DFT results

compound	system	functional	remark	overall charge on the molecule by Bader partitioning [e]	bond length of the molecule [angstrom]	largest shift in position of a host atom [angstrom]	ΔE_strain of the amorphous host [eV]
GeS2 in the amorphous state	one N2 molecule, at rest in the lowest-energy site of one cell, centered 3.03 Å from the nearest atom of the pristine glass, shortest contact N–S 3.17 Å	r2SCAN+rVV10	a learned potential made the glass	-0.05	1.113	0.42	0.07